Computed values

Task: estimate the DFT (r2SCAN) result for an O atom (bonded to 1 In, 1 Ga and 2 Zn; 3.09 Å from the defect) at interstitial H (charge -1; as H on metal; nearest metals Zn at 1.6 Å, Zn at 1.8 Å, Ga at 2.6 Å, Zn at 2.7 Å and In at 3.2 Å) in a-InGaZnO4 (remark: such values missed their lab check; a learned potential made the glass; usually not the lowest form at this charge; the sign means little, as η is near 1).
Answer: NQCC C_Q for ¹⁷O -1.90 MHz and EFG tensor asymmetry 0.98